Simulation summary

TPSS predicts that BaSr3Sn2O8 (Amm2) (remark: doubtful: it includes the strain energy of another functional's geometry) has an energy of mixing from Ba2SnO4 and Sr2SnO4 in the I4/mmm structure of 7.256 meV/atom.